Crystal; Case; Theory; Remark; Harmonic wavenumber (intensity-weighted mean) [cm-1]; Harmonic wavenumber with D in place of H [cm-1]
bare α-quartz SiO2(0001), closed by siloxane bridges; "band of the rock of CH3 bonded to Si (mixed with the antisymmetric Si-C stretch of CH3 bonded to Si; the 2nd highest in wavenumber of 3 such; 2 modes per cell) at the reacting site after the step SiMe3(NMe2) → SiMe3* + NMe2*, 1.4 nm² surface cell"; r2SCAN+rVV10; "such values missed their lab check in r2SCAN+rVV10; the product may have lower forms"; 767; 625